r2SCAN on HSE06 geometries gives a Na substitutional on Zn adjacent to a Li substitutional on Zn (NaZn–LiZn) in zinc oxide ZnO (charge -1, spin 1/2, about C1 symmetry, nucleus: Li with 4 O at 1.92 to 2.04 Å, part of the defect, 2.04 Å from the atom with the most spin) an a_iso(⁷Li) of -2.77 MHz, a dipolar HFCC A_dip of ⁷Li (A∥ = A_iso + 2A_dip) of 1.59 MHz, a ⁷Li quadrupole coupling constant (QCC) of -0.14 MHz and a Voronoi spin population of the atom of -0.003 electrons.

r²SCAN predicts that Nb on Mo's site next to O on S's site in 2H-MoS2 in P63/mmc (2H polytype, at the measured lattice, charge -1, Cs symmetry) has an average distance between the defect O atom and 2 neighboring Mo atoms of 2.064 angstrom and a net spin magnetic moment of 0 Bohr magnetons.

r²SCAN gives a Zn atom (bonded to 4 O; 3.46 Å from the defect) at an O vacancy (charge 0; the missing O was bonded to 1 Ga and 3 Zn; nearest metals Ga at 1.4 Å, Zn at 1.7 Å, Zn at 1.8 Å, Zn at 2.5 Å and Zn at 3.5 Å) in amorphous 1:3:6 indium-gallium-zinc oxide (remark: not checked against measurements; a learned potential made the glass; with the core hole its sign may differ) an initial-state zinc 1s core-electron binding energy minus its mean value in the film without defects of -0.21 eV and a defect-induced initial-state shift in the Zn 1s binding energy of the same atom of 0.02 eV.

PBEsol on r2SCAN+rVV10 geometries predicts that a shorted capacitor of polar (Pca21) Hf0.5Zr0.5O2 (001) between Mo(110) electrodes (8 cation planes thick, ordered alloy, bcc Mo strained to fit the film, abrupt single-domain model, polarization counted from cubic fluorite, with Ta in place of all the outermost cations and 1/2 O added for each outermost cation at its top interface, polarized toward the top interface) (remark: not checked against measurements) has an electric field across the film thickness (negative when opposing the polarisation) of -1.1 MV/cm.

harmonic transition-state theory on rev-vdW-DF2 gives the reaction Ru(C6H6)(chd)* → Ru(cyclo[CH2CHCHCHCHCH])(C6H6)* + H* on Ru(10-11) (chd: 1,3-cyclohexadiene) (remark: this method missed its lab check on barriers) a log10 of the rate constant of the forward reaction in s⁻¹ at 200 °C of 6.2, a log10 of the rate constant of the forward reaction in s⁻¹ at 300 °C of 7.4, a log10 of the rate constant of the forward reaction in s⁻¹ at 400 °C of 8.3 and a log10 of the reactive sticking coefficient at 300 °C of 0.0.

ωB97X-D3(BJ) predicts that gaseous Co(acac)(C4H6)⁻ (quartet, anion of: (acetylacetonato)(butadiene)cobalt) (remark: a ground state's spin is unsure) has an angle subtended at Co by two O atoms of 89 degrees.

GGA-PBEsol predicts that Ru self-diffusion along the coincidence interface of Ru(0001) with N-terminated TiN(111) (commensurate 16:13 interface supercell, rotated 13.9°, TiN strained 0.3%/0.3%) (remark: the same calculation in r2SCAN missed its lab check; an idealized interface) has a formation energy of a Ru vacancy, E_f^vac of 1.05 eV and a self-interstitial formation energy E_f^SIA of Ru of 4.70 eV.

PBEsol on HSE06 geometries predicts that Ga on Al's site next to N on O's site in α-Al2O3 in R-3c (charge +2, spin 1/2, about C1 symmetry) has a combined contribution of all aluminum atoms to the net spin magnetisation of 0.03 electrons, a combined contribution of all gallium atoms to the net spin magnetisation of 0.01 electrons, a combined contribution of all nitrogen atoms to the net spin magnetisation of 0.63 electrons and a combined contribution of all oxygen atoms to the net spin magnetisation of 0.34 electrons.

r2SCAN+rVV10 predicts that the etch reaction MnCl2(s) + 2 HCOOH(g) → Mn(HCOO)2(g) + 2 HCl(g) of bulk solid MnCl₂ in R-3m has an overall reaction energy per atom removed of 2.66 eV.

r²SCAN predicts that a C antisite on the Si site adjacent to a B substitutional on Si (CSi–BSi) in 4H-SiC (4H polytype, charge 0, C1 symmetry, local vibrational mode: the 3rd highest of 5 found about its light atoms, mostly of atoms other than the defect's C and B, in a phonon gap) (remark: its lab check passed, but had no case like this; further local modes may be missing) has a change in harmonic wavenumber when the defect's boron-11 atom is replaced by boron-10 of 1.2 cm-1 and a change in harmonic vibrational frequency when carbon-13 replaces one carbon-12 atom 1.64 Å from the defect's boron of -11.6 cm-1.

r²SCAN predicts that Ni migration by the vacancy mechanism in HfC in Fm-3m (on Hf's site, paired with a vacancy of Hf) (remark: this method missed its lab check; a lower path may be missing) has an Ea for diffusion at constant cv of 2.44 eV.

harmonic transition-state theory on rev-vdW-DF2 predicts that the reaction SiBr₃CH₃* → SiBr₂CH₃* + Br* on Si-terminated ZrSi₂(021) (axes c < a < b) (remark: this method missed its lab check on barriers; the saddle is mainly another motion than the bond's breaking) has a log10 of the rate constant of the forward reaction in s⁻¹ at 200 °C of 10.4, a log10 of the rate constant of the forward reaction in s⁻¹ at 300 °C of 10.7, a log10 of the rate constant of the forward reaction in s⁻¹ at 400 °C of 10.9, a log10 of the reverse rate constant in s⁻¹ at 300 °C, per site at unit coverages of -4.3 and a log10 of the reactive sticking coefficient at 300 °C of -2.1.